{"formula": "CoRh", "sg": "P3m1, no. 156", "case": "silver atom occupying a rhodium lattice site (Ag(Rh)) (site 5 of 7), dopant: Ag, 4.76%", "xc": "vdW-DF-cx", "DOS near EF (about ±0.4 eV) [states/eV per atom]": 1.332, "spin polarization near the Fermi level [%]": -13.79, "net magnetic moment of the simulation cell (spin only) [μ_B]": 39.69, "largest atomic spin magnetic moment [μ_B]": 1.773}
{"formula": "Al2Nb2Ti3C3", "sg": "R3m, no. 160", "case": "zirconium atom occupying a niobium lattice site (Zr(Nb)) (site 2 of 2), dopant: Zr, 25%", "xc": "SCAN+rVV10", "DOS near EF (about ±0.4 eV) [states/eV per atom]": 0.333}
{"formula": "AuNi3La2As4", "sg": "P-4m2, no. 115", "case": "neutral nickel-on-gold antisite (Ni(Au)), 40 atoms per supercell", "xc": "r2SCAN", "DOS near EF (about ±0.4 eV) [states/eV per atom]": 0.448}
{"formula": "Hf5Co4Pd", "sg": "P4/mmm", "case": "neutral Hf vacancy (site 3 of 3), 40-atom cell", "xc": "PBEsol", "DOS near EF (about ±0.4 eV) [states/eV per atom]": 0.882, "spin polarization near the Fermi level [%]": 0.88, "net magnetic moment of the simulation cell (spin only) [μ_B]": 7.258, "largest atomic spin magnetic moment [μ_B]": 0.759}
{"formula": "ZrHfSe2Te2", "sg": "P-3m1, no. 164", "case": "neutral hafnium-on-zirconium antisite (Hf(Zr)), 48 atoms per supercell", "xc": "MVS", "DOS near EF (about ±0.4 eV) [states/eV per atom]": 0.091}
{"formula": "plutonium dioxide (PuO2)", "sg": "Fm-3m, no. 225", "xc": "r2SCAN", "remark": "doubtful", "DOS near EF (about ±0.4 eV) [states/eV per atom]": 0.805, "spin polarization near the Fermi level [%]": 100}
{"formula": "Zn4PdBa2Ge3", "sg": "C222, no. 21", "case": "indium atom occupying a zinc lattice site (In(Zn)) (site 1 of 3), 1/12 substitution", "xc": "TM", "DOS near EF (about ±0.4 eV) [states/eV per atom]": 0.280}
{"formula": "Ga4NAs3", "sg": "Amm2, no. 38", "xc": "PBEsol", "DOS near EF (about ±0.4 eV) [states/eV per atom]": 0.153}
{"formula": "CuRh3", "sg": "P-6m2, no. 187", "xc": "vdW-DF3-opt1", "DOS near EF (about ±0.4 eV) [states/eV per atom]": 1.472}
{"formula": "HfLaP2", "sg": "R-3m, no. 166", "case": "neutral boron in an interstitial position (B(i)), 28 atoms per supercell", "xc": "TM", "DOS near EF (about ±0.4 eV) [states/eV per atom]": 0.364}
{"formula": "Ta4Cr3", "sg": "P6/mmm", "xc": "SCAN", "DOS near EF (about ±0.4 eV) [states/eV per atom]": 0.817}
{"formula": "Pd3Al", "sg": "P4/mbm", "case": "neutral Pd vacancy (13-fold site), 32-atom cell", "xc": "r2SCAN", "DOS near EF (about ±0.4 eV) [states/eV per atom]": 0.502}